Simulation summary

Formula & Theory & Remark & Distance to the nearest Al atom (at its lowest site) [Å] & Height above the clean surface's outermost atom (at its lowest site) [Å] & Bader charge (at its lowest site) [e] & Magnitude of its Hirshfeld spin moment (at its lowest site) [μB] \\
\hline
a single Co adatom on Ta(110) with Al in a quarter of its top layer & r2SCAN+rVV10 & the added element's arrangement is assumed & 2.37 & 1.31 & -1.06 & 1.55 \\